Simulation summary

FeCo4Pt, (10-10) film, about 10 Å thick by PBEsol -> average DOS within approximately ±0.2 eV of the Fermi level 0.915 states/eV per atom, spin polarization near the Fermi level -61.67 %, maximum site-projected spin moment 2.704 Bohr magnetons
Zr5Fe4Rh(101) in #123, slab thickness = 6.2 Å by LDA -> average DOS within approximately ±0.2 eV of the Fermi level 1.115 states/eV per atom, spin polarization near the Fermi level -15.28 %, maximum site-projected spin moment 2.265 Bohr magnetons
NbPt3, (100) film, about 9 Å thick, with Au for the outermost Pt by HSE03 -> average DOS within approximately ±0.2 eV of the Fermi level 0.468 states/eV per atom
Rb2CrCl4(100) in #139, slab thickness = 7.4 Å by PBEsol -> average DOS within approximately ±0.2 eV of the Fermi level 0.261 states/eV per atom, spin polarization near the Fermi level 100 %, maximum site-projected spin moment 3.557 Bohr magnetons
PtAu3(11-20) in #187, slab thickness = 8.4 Å by HISS (remark: doubtful) -> average DOS within approximately ±0.2 eV of the Fermi level 0.278 states/eV per atom
FeRh2Al8, thin film exposing the (001) face, ~11 Å thick, indexed on the ordered crystal's axes, outermost Al replaced by Ga by PBEsol -> average DOS within approximately ±0.2 eV of the Fermi level 0.279 states/eV per atom, maximum site-projected spin moment 0.785 Bohr magnetons
Rh4PdAl5 in #123 by SG4 -> average DOS within approximately ±0.2 eV of the Fermi level 0.264 states/eV per atom
LaAu2ZnGa2(11-20) in #164, slab thickness = 6.6 Å by r²SCAN+D3(BJ)-ATM -> average DOS within approximately ±0.2 eV of the Fermi level 0.659 states/eV per atom
Y3IrO(100) in #63, slab thickness = 5.5 Å by r2SCAN -> average DOS within approximately ±0.2 eV of the Fermi level 0.783 states/eV per atom
Ag3Cu2 in P4mm, (110) surface, 4.0 Å film by r2SCAN (remark: doubtful) -> average DOS within approximately ±0.2 eV of the Fermi level 0.235 states/eV per atom
Zr3Au2Zn4 in C2/m, (001) surface, 14.0 Å film by HSE06 -> average DOS within approximately ±0.2 eV of the Fermi level 0.537 states/eV per atom
Ru2Al3(110) in #139, slab thickness = 6.5 Å by r2SCAN -> average DOS within approximately ±0.2 eV of the Fermi level 0.488 states/eV per atom
HgTl(110) in #221, slab thickness = 13.3 Å by r²SCAN+SOC -> average DOS within approximately ±0.2 eV of the Fermi level 0.484 states/eV per atom
TaMoS3Se in Pmc21, sheet, 2 layers by r2SCAN -> average DOS within approximately ±0.2 eV of the Fermi level 0.382 states/eV per atom
Sc3Se2S2 in #12 by PBEsol -> average DOS within approximately ±0.2 eV of the Fermi level 0.281 states/eV per atom
Sc5Fe(110) in #12, slab thickness = 12.2 Å by vdW-DF-C09 -> average DOS within approximately ±0.2 eV of the Fermi level 1.454 states/eV per atom
Zr2PtSi2Ge(100) in #31, slab thickness = 4.0 Å by HSEsol -> average DOS within approximately ±0.2 eV of the Fermi level 0.447 states/eV per atom
MoNi2(001) in #63, slab thickness = 4.2 Å by r2SCAN -> average DOS within approximately ±0.2 eV of the Fermi level 0.927 states/eV per atom
NbRuCu(110) in #107, slab thickness = 9.1 Å by HISS -> average DOS within approximately ±0.2 eV of the Fermi level 0.463 states/eV per atom
CaScCu2Ga2(11-20) in #164, slab thickness = 8.6 Å by r2SCAN -> average DOS within approximately ±0.2 eV of the Fermi level 0.689 states/eV per atom
LaRh4Ge2(100) in #136, slab thickness = 11.6 Å by r²SCAN+SOC -> average DOS within approximately ±0.2 eV of the Fermi level 0.610 states/eV per atom
Zr2Mo3Si4 in P21/c, (010) surface, 6.7 Å film by r²SCAN+SOC -> average DOS within approximately ±0.2 eV of the Fermi level 0.520 states/eV per atom
LaRu2GeN(100) in #63, slab thickness = 3.9 Å by r2SCAN -> average DOS within approximately ±0.2 eV of the Fermi level 0.574 states/eV per atom
MgRhZn(001) in #139, slab thickness = 6.8 Å by HSE06 (remark: doubtful) -> average DOS within approximately ±0.2 eV of the Fermi level 0.128 states/eV per atom